{"formula": "amorphous SiBCN with 8% H (modelled as Si28B24N54C8H10)", "case": "reaction B-N + HBr → B-Br + H-N of one molecule with one B-N bond, at one 1.44 Å bond picked as typical, with the attacked B bonded to 2 N and 1 C, and the leaving N to 1 H and 2 B at angles of 104° and 114° to the bond", "xc": "r2SCAN+rVV10", "remark": "this method missed its lab check on reaction energies; the glass is a bond-switching model; this glass's gap and easiest reactions may be those of defects; the molecule splits at another bond first", "free energy of reaction (each gas at 1 bar, 25 °C) [eV]": -0.08, "free energy of reaction (each gas at 1 bar, 400 °C) [eV]": 0.49, "free energy of reaction (each gas at 1 bar, 900 °C) [eV]": 1.23}
{"formula": "amorphous Zn2SiO4", "case": "reaction Si-O + HCl → Si-Cl + H-O of one molecule with one Si-O bond, at one 1.66 Å bond picked for a low transition state and for a low product, with the attacked Si bonded to 4 O, and the leaving O to 1 Si and 2 Zn at angles of 125° and 130° to the bond", "xc": "r2SCAN+rVV10", "remark": "this method missed its lab check on reaction energies; a learned potential made the glass; other bonds change too; the search is unsure in glasses with a metal; the molecule splits at another bond first", "free energy of reaction (each gas at 1 bar, 25 °C) [eV]": 0.12, "free energy of reaction (each gas at 1 bar, 400 °C) [eV]": 0.70, "free energy of reaction (each gas at 1 bar, 900 °C) [eV]": 1.45}